Relaxed structures from a DFT study of these cases:
- an O vacancy with 2 N in place of 2 O beside it near the interface of monoclinic HfO2(001) on amorphous SiO2
- an O vacancy near the interface of monoclinic HfO2(001) on amorphous SiO2

They can include metastable forms and reference structures, such as a clean host or a free molecule. Learned potentials proposed many of the starting structures, and made any amorphous part.

A periodic cell (Hf50N2O175Si39, charge +3, net moment 1 μB), relaxed in r2SCAN:
266
Lattice="11.4649 0 0 0.1224 11.5557 0 0 0 26.6217" pbc="T T T"
O 0.533 4.08 0.015
O 10.448 1.855 0.074
O 2.857 8.638 0.075
O 7.911 8.854 0.119
O 3.404 11.309 0.086
O 1.166 6.723 0.202
O 6.055 4.154 0.286
O 2.737 2.278 0.495
O 0.555 9.293 0.485
O 7.407 0.258 0.599
O 9.624 5.263 0.555
Hf 5.639 11.393 0.618
O 5.452 6.99 0.725
Hf 3.537 6.766 0.869
Hf 9.962 9.006 0.949
Hf 0.736 2.224 1.182
Hf 7.683 4.494 1.193
Hf 9.082 0.788 1.361
Hf 4.643 3.177 1.351
Hf 0.09 5.571 1.549
Hf 2.352 10.082 1.526
O 3.533 4.901 1.739
Hf 6.778 8.002 1.657
O 1.132 0.298 1.77
O 8.233 2.687 1.789
O 5.775 9.725 1.874
O 10.59 7.35 2.01
O 5.402 1.44 2.358
O 10.069 10.684 2.393
O 0.845 3.759 2.52
O 7.693 6.154 2.451
O 3.22 8.329 2.557
O 10.75 1.736 2.716
O 8.56 8.657 2.729
O 6.229 4.02 2.805
O 3.769 10.942 2.806
O 1.578 6.252 2.853
O 3.457 2.83 3.214
O 10.266 5.1 3.227
O 8.075 0.542 3.266
O 1.168 9.71 3.261
O 5.823 7.564 3.481
Hf 7.061 2.269 3.633
Hf 0.257 11.531 3.615
Hf 2.547 4.602 3.662
Hf 9.432 6.941 3.681
Hf 4.756 9.321 3.723
Hf 3.902 1.038 3.998
Hf 10.778 3.336 4.105
Hf 6.251 5.673 4.131
Hf 1.694 7.915 4.097
Hf 8.596 10.291 4.063
O 1.861 0.758 4.411
O 8.772 3.014 4.498
O 4.248 5.376 4.466
O 6.579 10.01 4.454
O 11.151 7.526 4.589
O 5.786 1.285 5.035
O 10.466 10.517 5.048
O 1.218 3.606 5.088
O 8.138 5.899 5.121
O 3.563 8.216 5.157
O 11.057 1.437 5.325
O 6.507 3.752 5.38
O 1.98 6.045 5.427
O 8.863 8.355 5.399
O 4.294 10.681 5.38
O 3.51 2.028 5.898
O 10.405 4.368 5.943
O 1.284 8.954 5.935
O 8.194 11.276 5.927
O 5.878 6.566 6.05
Hf 1.51 1.706 6.235
Hf 8.396 4.023 6.3
Hf 3.855 6.33 6.328
Hf 10.771 8.589 6.322
Hf 6.205 10.921 6.269
Hf 9.817 0.392 6.671
Hf 5.234 2.714 6.676
Hf 0.677 5.03 6.738
Hf 3.02 9.623 6.728
Hf 7.609 7.321 6.766
O 8.871 2.202 7.136
O 4.266 4.495 7.131
O 6.594 9.079 7.109
O 2.058 11.421 7.066
O 11.239 6.833 7.28
O 6.115 1.014 7.674
O 1.555 3.331 7.707
O 10.784 10.256 7.657
O 8.476 5.625 7.799
O 3.9 7.915 7.769
O 11.467 1.264 7.931
O 6.916 3.597 7.995
O 2.338 5.877 8.049
O 4.687 10.476 8.005
O 9.266 8.164 8.076
O 8.719 0.043 8.533
O 4.18 2.385 8.554
O 11.005 4.646 8.589
O 1.905 9.261 8.552
O 6.554 6.999 8.71
Hf 7.769 1.824 8.86
Hf 3.245 4.179 8.923
Hf 5.545 8.752 8.931
Hf 0.989 11.096 8.857
Hf 10.115 6.445 9.047
Hf 4.619 0.559 9.284
Hf 0.059 2.849 9.293
Hf 9.331 9.818 9.316
Hf 7.022 5.152 9.404
Hf 2.346 7.476 9.381
O 2.621 0.198 9.704
O 7.303 9.497 9.693
O 9.525 2.381 9.849
O 5.004 4.909 9.821
O 0.403 6.955 9.992
O 11.168 10.095 10.206
O 6.511 0.783 10.289
O 1.904 3.148 10.276
O 4.225 7.751 10.397
O 0.334 0.987 10.537
O 8.86 5.291 10.477
O 7.201 3.252 10.563
O 2.732 5.567 10.67
O 4.981 10.168 10.71
O 9.538 7.851 10.826
O 4.22 1.573 11.087
O 11.139 3.882 11.222
O 1.886 8.693 11.16
O 8.921 10.951 11.232
Hf 2.223 1.361 11.396
Hf 9.141 3.482 11.455
O 6.625 6.17 11.541
Hf 7.016 10.412 11.475
Hf 4.635 5.888 11.575
Hf 11.427 7.931 11.81
Hf 5.982 2.123 11.858
Hf 3.545 9.284 11.878
Hf 10.787 11.301 11.896
Hf 1.415 4.558 11.999
O 5.039 3.941 12.435
Hf 8.219 7.107 12.397
O 2.714 11.127 12.419
O 7.273 8.796 12.506
O 2.536 2.966 12.782
O 1.383 6.731 12.818
O 10.932 9.537 12.759
N 1.266 0.125 12.897
O 6.051 0.096 12.882
N 9.914 1.578 12.985
O 7.664 2.479 12.994
O 10.284 6.413 12.992
O 3.909 7.626 13.004
O 3.309 5.264 13.325
Si 3.905 3.46 13.581
O 9.374 4.065 13.649
O 4.748 1.928 13.702
O 0.503 4.473 13.738
Si 2.717 6.74 13.738
Si 8.902 2.494 14.065
Si 10.573 5.165 14.077
Si 5.373 0.531 14.299
O 1.936 9.532 14.272
O 8.158 6.876 14.389
Si 1.229 11.031 14.475
O 4.458 11.049 14.947
O 11.169 10.921 15.006
O 3.834 3.651 15.153
O 2.499 7.213 15.264
O 6.535 0.749 15.353
O 9.399 8.937 15.448
O 1.961 0.265 15.591
O 8.513 2.305 15.619
O 10.495 5.211 15.668
Si 1.996 8.7 15.704
Si 8.45 7.636 15.795
Si 10.653 9.747 16.053
Si 3.412 11.117 16.221
O 0.488 8.766 16.252
Si 7.119 1.823 16.407
O 6.106 3.082 16.49
Si 4.639 3.798 16.541
O 7.039 8.01 16.452
O 3.014 9.583 16.609
O 4.789 5.388 16.706
O 9.203 6.845 17.012
Si 10.402 5.781 17.19
O 3.809 0.487 17.414
O 10.271 10.431 17.436
O 0.356 6.458 17.546
O 3.671 3.125 17.629
O 4.808 7.871 17.689
O 7.274 1.057 17.813
Si 6.323 8.469 17.824
O 6.535 10.071 17.803
Si 4.389 6.325 17.967
O 2.828 6.161 18.272
Si 3.291 1.74 18.36
O 10.134 4.697 18.378
O 1.711 1.61 18.63
Si 7.156 11.252 18.73
Si 1.346 6.422 18.831
Si 10.179 10.709 19.032
O 5.288 5.745 19.17
O 6.868 7.851 19.237
O 10.913 0.465 19.366
O 8.602 10.881 19.356
O 1.365 7.833 19.572
O 4.117 1.723 19.719
Si 0.601 1.491 19.825
Si 10.888 4.416 19.828
O 0.795 5.284 19.83
O 10.826 9.489 19.867
O 6.048 11.384 19.887
O 11.305 2.885 20.01
Si 6.367 6.541 20.071
O 7.617 5.583 20.378
Si 0.784 9.005 20.484
O 1.919 10.171 20.467
Si 4.939 0.782 20.736
O 9.955 4.814 21.088
O 1.351 1.038 21.201
O 5.972 1.705 21.544
O 5.571 6.847 21.464
Si 8.462 5.035 21.646
Si 2.315 11.255 21.621
O 3.925 11.542 21.606
O 5.287 4.198 21.899
O 0.562 8.541 22.022
O 7.811 3.629 22.189
Si 6.309 3.029 22.379
Si 5.08 5.694 22.499
O 8.386 6.179 22.817
O 3.574 5.812 23.019
O 1.775 10.623 23.042
Si 0.774 9.358 23.401
O 6.008 5.774 23.828
O 6.042 2.529 23.91
Si 7.38 6.559 24.044
O 10.812 9.841 23.969
O 10.073 0.712 24.317
O 1.656 4.779 24.296
O 7.087 8.12 24.289
O 11.264 2.974 24.373
Si 3.196 5.192 24.476
O 8.276 10.37 24.479
O 3.5 1.407 24.563
O 1.33 8.381 24.569
O 10.633 5.46 24.757
Si 9.793 10.766 24.788
Si 4.764 2.435 24.87
O 4.05 3.874 24.902
Si 0.317 4.365 25.024
Si 11.06 1.616 25.172
Si 7.257 9.393 25.279
O 8.064 5.979 25.416
O 3.451 6.239 25.634
O 1.082 1.05 25.669
O 5.918 10.182 25.686
Si 9.636 6.172 25.797
Si 2.722 1.074 25.948
O 10.092 7.686 26.013
Si 1.36 8.202 26.165
O 5.164 1.819 26.348
O 9.941 10.772 26.418

A periodic cell (Hf50N2O175Si39, charge +4), relaxed in r2SCAN:
266
Lattice="11.4649 0 0 0.1224 11.5557 0 0 0 26.6217" pbc="T T T"
O 10.515 1.804 0.13
O 0.541 4.052 0.059
O 2.909 8.602 0.083
O 7.971 8.808 0.118
O 3.469 11.298 0.093
O 1.177 6.721 0.173
O 6.225 4.122 0.342
O 2.831 2.27 0.529
O 9.669 5.285 0.516
O 0.627 9.294 0.486
O 7.485 0.232 0.658
Hf 5.709 11.376 0.688
O 5.474 6.992 0.767
Hf 3.566 6.759 0.984
Hf 10.04 8.983 0.966
Hf 0.824 2.208 1.209
Hf 7.836 4.452 1.268
Hf 9.175 0.74 1.409
Hf 4.776 3.151 1.368
Hf 2.448 10.074 1.524
Hf 0.17 5.556 1.555
Hf 6.873 7.95 1.662
O 1.234 0.281 1.79
O 3.691 4.867 1.781
O 8.374 2.647 1.865
O 5.927 9.697 1.921
O 10.695 7.331 2.024
O 5.539 1.433 2.393
O 10.195 10.656 2.439
O 0.97 3.76 2.539
O 7.806 6.14 2.482
O 3.351 8.345 2.58
O 8.666 8.639 2.741
O 10.879 1.721 2.764
O 1.754 6.261 2.791
O 3.921 10.947 2.769
O 6.378 3.992 2.88
O 3.592 2.813 3.236
O 10.36 5.071 3.219
O 8.197 0.51 3.318
O 1.301 9.701 3.279
O 5.938 7.54 3.505
Hf 0.401 11.524 3.648
Hf 7.225 2.254 3.697
Hf 2.692 4.585 3.663
Hf 9.558 6.936 3.7
Hf 4.907 9.322 3.729
Hf 4.052 1.024 4.011
Hf 10.926 3.325 4.134
Hf 1.836 7.907 4.109
Hf 8.754 10.261 4.101
Hf 6.394 5.664 4.17
O 2.014 0.752 4.426
O 4.395 5.346 4.508
O 6.738 9.982 4.496
O 8.93 2.976 4.58
O 11.3 7.508 4.593
O 5.941 1.272 5.08
O 1.367 3.6 5.093
O 8.288 5.887 5.145
O 10.629 10.503 5.095
O 3.721 8.206 5.183
O 11.218 1.429 5.371
O 2.133 6.048 5.411
O 9.023 8.347 5.399
O 4.442 10.685 5.359
O 6.691 3.75 5.483
O 3.679 2.035 5.918
O 1.448 8.944 5.939
O 10.568 4.394 5.951
O 8.371 11.286 5.978
O 6.029 6.595 6.069
Hf 1.677 1.701 6.255
Hf 4.013 6.351 6.336
Hf 10.938 8.597 6.331
Hf 6.374 10.926 6.274
Hf 8.58 4.024 6.372
Hf 10.003 0.375 6.729
Hf 5.398 2.701 6.716
Hf 0.846 5.051 6.73
Hf 3.188 9.628 6.732
Hf 7.781 7.306 6.774
O 6.813 9.091 7.145
O 2.199 11.397 7.061
O 4.5 4.528 7.165
O 9.131 2.236 7.263
O 11.417 6.847 7.283
O 6.357 1.028 7.722
O 1.715 3.355 7.686
O 10.985 10.24 7.717
O 8.657 5.645 7.802
O 4.1 7.931 7.83
O 4.894 10.505 7.938
O 0.195 1.248 7.98
O 2.534 5.916 8.048
O 9.422 8.17 8.059
O 7.148 3.581 8.177
O 2.096 9.258 8.549
O 8.955 0.052 8.615
O 4.357 2.388 8.551
O 11.167 4.679 8.593
O 6.737 6.989 8.747
Hf 3.48 4.23 8.913
Hf 5.795 8.787 8.938
Hf 1.184 11.052 8.891
Hf 8.025 1.829 8.957
Hf 10.274 6.486 9.037
Hf 4.901 0.55 9.245
Hf 0.241 2.9 9.255
Hf 2.637 7.511 9.427
Hf 9.481 9.757 9.391
Hf 7.211 5.195 9.519
O 2.87 0.264 9.599
O 7.474 9.552 9.77
O 5.202 4.793 9.97
O 0.611 7.097 10
O 9.775 2.195 10.088
O 2.104 3.239 10.193
O 11.354 10.081 10.335
O 6.739 0.815 10.357
O 9.067 5.399 10.429
O 0.631 1.05 10.54
O 4.523 7.723 10.514
O 2.955 5.607 10.631
O 5.198 10.212 10.553
O 9.762 7.972 10.755
O 7.508 3.29 10.916
O 4.541 1.662 11.048
O 2.227 8.894 11.136
Hf 2.537 1.524 11.172
O 11.374 3.872 11.17
O 9.034 10.839 11.247
Hf 10.337 0.56 11.516
O 6.776 6.105 11.574
Hf 0.214 8.255 11.586
Hf 9.444 3.642 11.724
Hf 4.802 5.81 11.703
Hf 7.082 10.446 11.652
Hf 4 9.236 11.925
Hf 6.257 2.089 11.952
Hf 1.594 4.685 12.004
O 3.024 11.171 12.21
Hf 8.422 7.044 12.431
O 7.423 8.734 12.411
O 1.538 6.853 12.486
O 2.654 2.992 12.704
O 5.216 3.833 12.686
N 2.012 0.269 12.842
N 9.515 1.866 12.902
O 11.283 10.96 12.943
O 7.273 0.617 13.074
O 10.535 7.152 13.133
O 5.322 10.555 13.107
O 9.293 5 13.172
O 4.017 7.663 13.177
O 3.297 5.35 13.315
O 4.748 1.587 13.606
Si 4.021 3.134 13.599
O 0.427 4.813 13.57
Si 2.675 6.827 13.657
O 1.655 9.423 13.875
Si 1.05 10.943 13.919
Si 10.594 5.671 13.962
Si 8.606 1.02 14.106
Si 4.913 0.066 14.316
O 8.056 6.969 14.371
O 9.506 11.304 14.806
O 3.63 11.134 14.933
O 3.697 3.417 15.101
O 1.958 7.242 15.069
O 7.922 1.847 15.34
O 1.071 0.093 15.354
Si 1.309 8.709 15.374
O 11.203 9.146 15.435
O 5.932 0.244 15.518
O 10.497 5.566 15.549
Si 8.025 7.608 15.85
O 8.614 9.12 15.771
Si 9.875 10.082 15.868
Si 2.558 11.089 16.158
Si 6.683 1.441 16.348
O 6.53 7.711 16.408
O 5.763 2.759 16.54
O 2.171 9.535 16.47
Si 4.379 3.611 16.561
O 4.564 5.198 16.732
O 8.845 6.803 16.997
Si 10.194 5.937 17.107
O 10.193 10.642 17.331
O 2.982 0.386 17.355
O 3.28 3.027 17.566
O 11.452 6.842 17.609
O 4.359 7.77 17.634
O 7.036 0.794 17.773
Si 5.893 8.315 17.767
O 6.191 9.898 17.782
Si 4.013 6.2 17.903
O 2.429 6.029 18.005
O 10.042 4.702 18.158
Si 2.86 1.685 18.348
Si 6.919 11.018 18.714
O 1.323 1.723 18.759
Si 1.097 6.501 18.765
Si 9.998 10.664 18.962
O 4.787 5.709 19.23
O 6.468 7.727 19.168
O 8.397 10.593 19.237
O 10.566 0.451 19.518
O 3.922 1.525 19.514
O 1.387 7.821 19.62
Si 10.652 4.455 19.681
O 0.559 5.311 19.709
O 10.765 9.423 19.673
Si 0.233 1.522 19.944
O 5.885 11.246 19.932
Si 5.981 6.45 20.037
O 10.934 2.925 20.064
O 7.229 5.469 20.266
Si 0.69 9.02 20.426
O 1.746 10.256 20.432
Si 4.753 0.735 20.649
O 9.679 4.985 20.846
O 1.059 1.069 21.282
O 5.754 1.761 21.374
Si 8.214 5.048 21.48
O 5.353 6.833 21.488
O 3.594 0.073 21.595
Si 2.114 11.316 21.618
O 5.154 4.203 21.997
O 0.443 8.581 21.975
O 7.686 3.605 22.061
Si 6.194 2.996 22.296
Si 4.981 5.706 22.584
O 8.209 6.205 22.639
O 1.655 10.636 23.04
O 3.501 5.816 23.166
Si 0.711 9.333 23.383
O 6.049 2.412 23.819
O 5.959 5.838 23.873
Si 7.366 6.59 23.974
O 10.752 9.745 24.012
O 10.148 0.658 24.348
O 7.109 8.153 24.267
O 11.187 2.962 24.43
O 1.743 4.539 24.391
O 1.354 8.386 24.544
O 8.267 10.416 24.538
O 3.552 1.403 24.588
Si 3.229 5.094 24.587
O 10.761 5.5 24.751
Si 9.803 10.738 24.824
Si 4.85 2.381 24.875
O 4.204 3.853 24.986
Si 0.334 4.315 25.059
Si 11.096 1.586 25.215
O 8.167 6.006 25.272
Si 7.281 9.383 25.303
O 1.147 1.086 25.702
Si 9.7 6.189 25.748
O 3.413 6.132 25.772
O 5.95 10.156 25.762
Si 2.788 1.074 25.974
O 10.161 7.695 26.021
Si 1.412 8.2 26.141
O 5.272 1.787 26.358
O 9.977 10.746 26.457

A periodic cell (Hf50N2O175Si39, charge +2), relaxed in r2SCAN:
266
Lattice="11.4649 0 0 0.1224 11.5557 0 0 0 26.6217" pbc="T T T"
O 0.539 4.079 0.021
O 10.457 1.851 0.081
O 2.859 8.638 0.08
O 7.915 8.849 0.124
O 3.413 11.309 0.088
O 1.162 6.724 0.199
O 6.07 4.154 0.292
O 2.743 2.278 0.499
O 0.558 9.294 0.491
O 7.414 0.255 0.602
O 9.629 5.264 0.555
Hf 5.645 11.393 0.637
O 5.445 6.993 0.736
Hf 3.531 6.765 0.894
Hf 9.966 9.005 0.96
Hf 0.743 2.221 1.194
Hf 7.694 4.489 1.207
Hf 9.087 0.785 1.372
Hf 4.656 3.176 1.362
Hf 2.359 10.082 1.535
Hf 0.096 5.571 1.559
O 3.542 4.893 1.74
Hf 6.781 7.995 1.667
O 1.141 0.298 1.773
O 8.243 2.682 1.792
O 5.785 9.723 1.878
O 10.594 7.347 2.011
O 5.41 1.433 2.357
O 10.075 10.68 2.393
O 0.852 3.757 2.524
O 7.699 6.15 2.456
O 3.228 8.329 2.559
O 10.757 1.732 2.72
O 8.566 8.652 2.732
O 6.237 4.013 2.81
O 1.597 6.252 2.844
O 3.781 10.94 2.805
O 3.469 2.829 3.22
O 10.275 5.099 3.23
O 8.082 0.539 3.269
O 1.176 9.709 3.263
O 5.831 7.561 3.488
Hf 7.069 2.267 3.65
Hf 0.264 11.531 3.627
Hf 2.552 4.599 3.675
Hf 9.437 6.94 3.695
Hf 4.764 9.321 3.736
Hf 3.908 1.035 4.011
Hf 10.786 3.332 4.118
Hf 6.258 5.669 4.145
Hf 1.701 7.913 4.108
Hf 8.601 10.287 4.075
O 1.868 0.752 4.413
O 8.778 3.015 4.496
O 4.256 5.373 4.464
O 6.584 10.008 4.455
O 11.159 7.522 4.588
O 5.794 1.284 5.037
O 10.472 10.518 5.047
O 1.226 3.605 5.087
O 8.148 5.897 5.125
O 3.57 8.217 5.156
O 11.066 1.435 5.325
O 6.516 3.749 5.384
O 1.989 6.044 5.421
O 8.872 8.352 5.4
O 4.303 10.683 5.38
O 3.518 2.019 5.903
O 10.411 4.36 5.946
O 1.289 8.948 5.933
O 8.198 11.268 5.927
O 5.885 6.557 6.053
Hf 1.515 1.694 6.252
Hf 8.4 4.017 6.318
Hf 3.861 6.327 6.338
Hf 10.776 8.579 6.339
Hf 6.21 10.914 6.285
Hf 9.823 0.385 6.681
Hf 5.241 2.709 6.69
Hf 0.682 5.029 6.747
Hf 3.022 9.624 6.739
Hf 7.619 7.313 6.784
O 8.871 2.194 7.125
O 4.272 4.49 7.128
O 6.598 9.07 7.102
O 2.064 11.416 7.07
O 11.248 6.828 7.276
O 6.118 1.006 7.675
O 1.562 3.323 7.7
O 10.793 10.247 7.654
O 8.483 5.61 7.803
O 3.906 7.909 7.763
O 11.474 1.255 7.926
O 6.922 3.587 8.001
O 2.346 5.872 8.041
O 4.694 10.471 8.004
O 9.273 8.147 8.076
O 8.727 0.036 8.522
O 1.914 9.258 8.542
O 4.187 2.383 8.556
O 11.021 4.649 8.584
O 6.564 6.99 8.709
Hf 7.778 1.814 8.87
Hf 3.255 4.178 8.932
Hf 5.552 8.747 8.938
Hf 0.98 11.081 8.887
Hf 10.119 6.438 9.076
Hf 4.618 0.556 9.301
Hf 0.07 2.847 9.292
Hf 9.348 9.811 9.336
Hf 7.042 5.145 9.428
Hf 2.344 7.475 9.386
O 2.62 0.19 9.713
O 7.298 9.489 9.685
O 9.543 2.371 9.82
O 5.011 4.901 9.822
O 0.405 6.974 9.988
O 11.185 10.063 10.212
O 6.513 0.787 10.291
O 1.916 3.154 10.27
O 4.233 7.752 10.389
O 0.334 0.998 10.523
O 8.869 5.294 10.488
O 7.23 3.235 10.563
O 2.734 5.579 10.653
O 4.988 10.175 10.695
O 9.535 7.868 10.814
O 4.217 1.569 11.093
O 1.901 8.723 11.136
O 11.146 3.897 11.2
O 8.921 10.914 11.171
Hf 2.22 1.372 11.406
Hf 9.174 3.405 11.488
O 6.621 6.163 11.527
Hf 7.033 10.41 11.473
Hf 4.63 5.898 11.57
Hf 11.415 8.049 11.794
Hf 5.997 2.139 11.872
Hf 3.551 9.315 11.867
Hf 1.399 4.593 11.994
Hf 10.727 11.454 11.953
O 5.014 3.947 12.419
Hf 8.23 7.086 12.387
O 2.71 11.127 12.427
O 7.284 8.784 12.491
O 2.515 2.991 12.783
O 1.368 6.791 12.784
O 10.895 9.617 12.774
O 6.043 0.093 12.88
N 1.266 0.166 12.903
N 9.911 1.58 12.921
O 10.267 6.445 12.992
O 3.905 7.66 12.999
O 7.568 2.564 13.061
O 3.29 5.299 13.301
Si 3.895 3.464 13.567
O 9.371 4.061 13.625
O 4.705 1.92 13.699
O 0.507 4.535 13.732
Si 2.695 6.776 13.71
Si 8.924 2.418 14
Si 10.543 5.17 14.053
Si 5.35 0.531 14.287
O 1.894 9.557 14.274
O 8.13 6.872 14.387
Si 1.197 11.062 14.473
O 4.435 11.041 14.935
O 11.151 10.942 15.042
O 3.877 3.708 15.133
O 2.479 7.231 15.244
O 6.49 0.745 15.364
O 9.376 8.937 15.441
O 1.945 0.281 15.595
O 8.544 2.238 15.578
O 10.468 5.21 15.652
Si 1.965 8.711 15.691
Si 8.432 7.633 15.785
Si 10.63 9.744 16.049
Si 3.392 11.117 16.207
O 0.462 8.76 16.254
Si 7.148 1.82 16.369
O 6.151 3.1 16.474
Si 4.684 3.812 16.522
O 7.025 8.006 16.457
O 2.987 9.586 16.603
O 4.825 5.398 16.733
O 9.186 6.848 17.009
Si 10.382 5.776 17.167
O 3.797 0.474 17.412
O 10.235 10.395 17.447
O 0.338 6.449 17.532
O 3.705 3.118 17.593
O 4.8 7.886 17.706
O 7.29 1.064 17.791
Si 6.321 8.475 17.827
O 6.55 10.074 17.809
Si 4.381 6.337 17.974
Si 3.298 1.748 18.333
O 2.813 6.17 18.251
O 10.119 4.695 18.364
O 1.715 1.65 18.611
Si 7.165 11.273 18.717
Si 1.329 6.419 18.81
Si 10.173 10.712 19.031
O 5.247 5.77 19.208
O 6.862 7.856 19.244
O 10.931 0.462 19.328
O 8.602 10.91 19.374
O 1.337 7.826 19.565
O 4.108 1.737 19.706
Si 0.603 1.499 19.797
Si 10.875 4.414 19.808
O 0.787 5.276 19.812
O 10.816 9.504 19.892
O 6.05 11.41 19.87
O 11.288 2.882 20.002
Si 6.353 6.553 20.083
O 7.598 5.584 20.376
Si 0.777 9.002 20.483
O 1.921 10.16 20.459
Si 4.933 0.796 20.718
O 9.945 4.817 21.072
O 1.35 1.035 21.174
O 5.955 1.719 21.54
O 5.581 6.864 21.49
Si 8.455 5.038 21.637
Si 2.313 11.255 21.602
O 3.922 11.546 21.585
O 5.283 4.212 21.911
O 0.571 8.537 22.024
O 7.806 3.632 22.184
Si 6.302 3.037 22.38
Si 5.083 5.707 22.516
O 8.385 6.182 22.809
O 3.578 5.827 23.038
O 1.774 10.63 23.027
Si 0.779 9.363 23.399
O 6.015 5.777 23.841
O 6.045 2.531 23.911
Si 7.389 6.565 24.045
O 10.814 9.845 23.962
O 10.079 0.713 24.323
O 1.665 4.773 24.302
O 7.092 8.126 24.29
O 11.269 2.974 24.381
Si 3.2 5.196 24.492
O 8.28 10.371 24.484
O 3.506 1.412 24.568
O 1.337 8.395 24.572
O 10.643 5.462 24.76
Si 9.799 10.765 24.793
Si 4.771 2.438 24.878
O 4.061 3.878 24.904
Si 0.323 4.364 25.032
Si 11.067 1.614 25.18
Si 7.261 9.396 25.288
O 8.077 5.984 25.41
O 1.091 1.045 25.667
O 3.449 6.239 25.652
O 5.924 10.185 25.694
Si 9.646 6.176 25.8
Si 2.729 1.074 25.955
O 10.099 7.691 26.012
Si 1.363 8.205 26.169
O 5.173 1.821 26.353
O 9.948 10.768 26.42
